* Nd$_4$N$_2$Se$_3$ in C2/c: r2SCAN average net Bader charge per Nd atom 1.89 e, average net Bader charge per N atom -1.74 e, average net Bader charge per Se atom -1.35 e
* Co2FeS4 in Fd-3m: r2SCAN average net Bader charge per Co atom 0.81 e, average net Bader charge per Fe atom 1.03 e, average net Bader charge per S atom -0.66 e
* C$_{16}$H$_{10}$BrNO$_3$ in P$\bar{1}$: r2SCAN+rVV10 average net Bader charge per C atom 0.24 e, average net Bader charge per H atom 0.13 e, average net Bader charge per O atom -1.21 e, average net Bader charge per N atom -1.33 e, average net Bader charge per Br atom -0.12 e
* UZr$_2$F$_{12}$ in C2/m: r2SCAN+U average net Bader charge per U atom 3.01 e, average net Bader charge per Zr atom 2.93 e, average net Bader charge per F atom -0.74 e